formula; system; theory; Bader charge of Na [e]; Hirshfeld magnetic moment of Na [μ_B]; N↑ − N↓ [μ_B]; minimum Na–C separation [Å]
one Na atom on free-standing graphene with a six-atom hole (one ring); where it lands; r2SCAN+rVV10; 0.86; 0.01; 1; 2.52